Simulation summary

Q: What does LDA give for monoclinic Co4Al2Si3Ge (space group No. 8) (at a pressure of 5 GPa)?
A: The electronic density of states near the Fermi level (within about 0.2 eV) is 0.290 states/eV per atom.